{"compound": "Zr2CoPtCu2Al2", "space_group": "P-4m2", "method": "DFT-r2SCAN", "lattice constant a [Å]": 4.380, "lattice constant c [Å]": 6.297, "density [g/cm³]": 8.490, "mean distance to the nearest neighbour [Å]": 2.671}